DFT results

## interstitial Cl in amorphous In2O3, at a site where it rests at charge -1 as a chloride ion, with Cl bonded to In at 2.46 Å, In at 2.83 Å, Fermi level at the conduction band minimum, against ½Cl2
HSE06 (relaxed in HSE06) results
remark: a learned potential made the glass; not checked against measurements; one site in one model; includes a lasting rearrangement of the glass
E_form, charge state -1: -1.11 eV